Formula	Symmetry	System	Functional	Remark	Δρ⊥/ρ0 (orbital, averaged over three axes, Bλ = 100 T·nm) [%]	Δρ⊥/ρ0 (orbital, averaged over three axes, Bλ = 1000 T·nm) [%]	Orbital Δρ/ρ (B ∥ I, three-axis average, Bℓ = 100 T nm) [%]	Orbital Δρ/ρ (B ∥ I, three-axis average, Bℓ = 1000 T nm) [%]
Ti₂Ni₂In	P4₂/mnm, No. 136	r²SCAN geometry	PBEsol + Boltzmann transport with a constant mean free path	not checked against measurements	2.3	36	1.5	20
LiPt₂	Fd-3m, No. 227	r²SCAN geometry	r2SCAN + Boltzmann transport with a constant mean free path	not checked against measurements	1.4	37	0.68	14
Ni₂VGa	Fm-3m, No. 225	r²SCAN geometry	LAK + Boltzmann transport with a constant mean free path	not checked against measurements; the lattice has imaginary phonons at 295 K in one or more functionals	0.48	30	0.17	3.3
NaSn₂As₂	R-3m, No. 166	r²SCAN geometry	r2SCAN + Boltzmann transport with a constant mean free path	not checked against measurements; without dispersion, so weakly bound layers or chains may lie too far apart	0.92	40	0.53	21
MgCu4Sn	F-43m	r2SCAN structure	PBEsol + Boltzmann transport with a constant mean free path	not checked against measurements	1.3	60	0.43	12
La7Ni16	I-42m	r2SCAN structure	PBEsol + Boltzmann transport with a constant mean free path	not checked against measurements	4.3	100	2.1	35
BaIn₂	Imma, No. 74	crystal structure from r²SCAN, cell edges a, b, c in order of increasing length	PBEsol + Boltzmann transport with a constant mean free path	not checked against measurements	3.5	120	1.9	38
Ti₂CdC	P6₃/mmc, No. 194	r²SCAN geometry	LAK + Boltzmann transport with a constant mean free path	not checked against measurements	1.1	45	0.49	9.1
LaMgAg	P-62m, No. 189	r²SCAN geometry	r2SCAN + SOC + Boltzmann transport with a constant mean free path	not checked against measurements	2.0	64	1.1	22
HfNiSi	Pnma	r2SCAN structure, axes b < a < c	PBEsol + Boltzmann transport with a constant mean free path	not checked against measurements	4.0	120	1.4	17
YNiGe2	Cmcm	r2SCAN structure, axes a < c < b	r2SCAN + Boltzmann transport with a constant mean free path	not checked against measurements	2.2	50	0.95	17
ZrCo₂Si₂	I4/mmm, No. 139	r²SCAN geometry	r2SCAN + SOC + Boltzmann transport with a constant mean free path	not checked against measurements	0.76	29	0.26	8.2
Y₅Ge₃	P6₃/mcm, No. 193	r²SCAN geometry	r2SCAN + SOC + Boltzmann transport with a constant mean free path	not checked against measurements	2.0	41	0.75	12
La₃Ni₃Zn	Cmcm, No. 63	crystal structure from r²SCAN, cell edges a, b, c in order of increasing length	r2SCAN + SOC + Boltzmann transport with a constant mean free path	not checked against measurements	3.6	77	1.3	18
L12 TaIr3	Pm-3m	r2SCAN structure	r2SCAN + Boltzmann transport with a constant mean free path	not checked against measurements	0.29	21	0.044	0.85
LaNi2Al3	Cmcm	r2SCAN structure, axes c < b < a	PBEsol + Boltzmann transport with a constant mean free path	not checked against measurements	2.3	55	1.4	22
Sr₃Al₂Ge₂	Immm, No. 71	crystal structure from r²SCAN, cell edges a, b, c in order of increasing length	HSE06 + Boltzmann transport with a constant mean free path	not checked against measurements	0.57	31	0.23	9.4
Heusler LuAu₂In	-	r²SCAN geometry	PBEsol + Boltzmann transport with a constant mean free path	not checked against measurements	2.0	47	1.4	21
BaRu2P2	I4/mmm	r2SCAN structure	PBEsol + Boltzmann transport with a constant mean free path	not checked against measurements	0.38	21	0.13	5.1
Mg4Ir7As6	Im-3m	r2SCAN structure	PBEsol + Boltzmann transport with a constant mean free path	not checked against measurements	5.4	68	2.7	28
La2MgCu2	P4/mbm	r2SCAN structure	r2SCAN + Boltzmann transport with a constant mean free path	not checked against measurements	2.9	72	1.4	27
rock-salt HgTe	Fm-3m	r2SCAN structure	r2SCAN + Boltzmann transport with a constant mean free path	not checked against measurements; without dispersion, so weakly bound layers or chains may lie too far apart; the lattice has imaginary phonons at 295 K in one or more functionals	1.1	46	0.36	6.0
hafnium lead carbide MAX phase	-	r²SCAN geometry	r2SCAN + Boltzmann transport with a constant mean free path	not checked against measurements	1.5	39	0.81	12
NbNiP₂	Pnma, No. 62	r2SCAN-relaxed structure, b < a < c	HSE06 + Boltzmann transport with a constant mean free path	not checked against measurements	2.0	54	0.81	20
TaSn₂	Fddd, No. 70	crystal structure from r²SCAN, cell edges a, b, c in order of increasing length	r2SCAN + Boltzmann transport with a constant mean free path	not checked against measurements	4.7	93	2.1	29
PtIn	C2/m, No. 12	r²SCAN geometry, b < c < a setting	r2SCAN + SOC + Boltzmann transport with a constant mean free path	not checked against measurements	1.8	53	1.1	28
Pt₅Ga₃	Cmmm, No. 65	r2SCAN cell and atomic positions, with b > a > c	r2SCAN + SOC + Boltzmann transport with a constant mean free path	not checked against measurements; the lattice has imaginary phonons at 295 K in one or more functionals	0.98	29	0.61	19
Li₂MgTl	Fm-3m, No. 225	r²SCAN geometry	PBEsol + Boltzmann transport with a constant mean free path	not checked against measurements	0.66	28	0.41	15
Ca₅Au₂	C2/c, No. 15	r²SCAN geometry, b < c < a setting	r2SCAN + SOC + Boltzmann transport with a constant mean free path	not checked against measurements	3.8	84	2.3	43
YPt₂Sn	P6₃/mmc, No. 194	r²SCAN geometry	r2SCAN + SOC + Boltzmann transport with a constant mean free path	not checked against measurements	1.2	42	0.73	23
LiNi₂Si	Fm-3m, No. 225	r²SCAN geometry	r2SCAN + Boltzmann transport with a constant mean free path	not checked against measurements	0.81	19	0.13	3.5
CaPb₃	Pm-3m, No. 221	r²SCAN geometry	HSE06 + Boltzmann transport with a constant mean free path	not checked against measurements; the lattice has imaginary phonons at 295 K in one or more functionals	7.7	140	2.4	19